First-principles data

Within DFT-PBEsol, the neutral arsenic vacancy (V(As)) in ordered AlP₀.₅As₀.₅ (space group R3m) (under +1.2% of biaxial strain in the (0001) plane ({111} on the underlying cubic axes), 28-atom cell) is found to have a mean outward shift of the defect site's first shell of neighbours of -0.255 Å and a largest shift of a host atom of 0.332 Å. Within DFT (r2SCAN), the (11-20) surface of Ba2N (space group R-3m) (9.8 Å film) is found to have a work function of 2.13 eV.